Calculated properties

[r²SCAN] V_Si near the interface of SiO2 on the polar faces of 4H-SiC, model 4, SiC side of interface 2 between C-face 4H-SiC(000-1) and SiO2, depth 6.4 Å, site with bonds to 4 C (remark: one site in one model; one charge is only metastable; the same calculation in HSE06 missed its lab check): thermodynamic charge-state transition energy (-3/-4) measured from the valence band top of 4H-SiC = 2.90 eV